At the LDA level, YRuIn3 [Pm-3m] shows a mean density of states in a window of roughly ±0.4 eV centred on EF of 0.461 states/eV per atom.

According to GGA-PBEsol, the point defect Vac_Ta^{0} in Ti4TaN4 [I4/m] (supercell size: 36 atoms) has a mean density of states in a window of roughly ±0.4 eV centred on EF of 0.396 states/eV per atom.

At the GGA-PBEsol level, the point defect Zn_Al (site 3 of 8) in Ti2TaMoAl8 [Pmm2] (1 in every 16 substituted) shows a mean density of states in a window of roughly ±0.4 eV centred on EF of 0.522 states/eV per atom.

According to GGA-PBEsol, the point defect I_Se in In3Se [R-3m] (1 in every 7 substituted) has a mean density of states in a window of roughly ±0.4 eV centred on EF of 0.402 states/eV per atom.

According to GGA-PBEsol, ZrCo2Zn [P4/mmm] has a mean density of states in a window of roughly ±0.4 eV centred on EF of 0.330 states/eV per atom.

According to GGA-PBEsol, the point defect Vac_Sb^{0} (4-fold site) in Ca3Ni2Zn2Sb4 [P-3m1] (supercell size: 33 atoms) has a mean density of states in a window of roughly ±0.4 eV centred on EF of 0.492 states/eV per atom.

At the r2SCAN+D3(BJ) level, the point defect Ta_Nb^{0} (site 2 of 2) in TaNb2MoS8 [Cm] (supercell size: 24 atoms) shows a mean density of states in a window of roughly ±0.4 eV centred on EF of 0.525 states/eV per atom.

According to HISS, the point defect Br_Te (next to 3 Hf) in a sheet of Hf3SnSe6Te2 (1 in every 6 substituted) has a mean density of states in a window of roughly ±0.4 eV centred on EF of 0.095 states/eV per atom.